Calculations on a surface Al atom (bonded to 4 O, and to C of the adsorbate; 1.6 Å below the adsorbate-free surface's top heavy atom) beside intact adsorbed MgCp2 on a-Al2O3 (7.2 OH/nm²) (at a coverage of 0.90/nm²) with HSE06 ΔSCF on r²SCAN+rVV10 geometries (remark: its lab check passed, but had no case like this; one small patch, and a learned potential made the glass; the surface is metastable, as it has a lower form; partly dissociated, with a bond stretched by over 18%; its calibration, in a metal, may not carry over; a bond of the surface opens) yield an E_B(Al 2p3/2) (adsorbate-free surface E_vac = 0, calibrated to one experimental line) of 79.27 eV.